r2SCAN gives NiCuGa4 [I4/mcm] a formation energy of -0.16 eV/atom.